crystal & space group & functional & hole effective mass (harmonic mean over directions) [m_0] & Voigt–Reuss–Hill shear modulus [GPa] & E$_{Hill}$ [GPa] & max. Γ phonon freq. (computed cell) [cm⁻¹] & polycrystalline Poisson's ratio ν (Hill average) \\
\hline
W3MoO8 & Pmm2 & rVV10 & 0.470 & 58.85 & 149.6 & 693.9 & 0.271 \\